DFT results

In2Sb2Te3SSe2 (space group Pm); PET-OMat-S+D3(BJ) (machine-learned potential) (remark: doubtful: the cell and its end members may not have kept one structure); energy of mixing from InSbS2Se and InSbTe2Se in the P21/m structure: 30.63 meV/atom